C3H9IPb in P21/m
functional: rVV10
mean bond length between the Pb site and its 3 nearest neighbours: 2.270 angstrom

C3 Ge4 Pb1 Si6 in #8
functional: PBEsol
mean bond length between the Pb site and its 3 nearest neighbours: 2.885 angstrom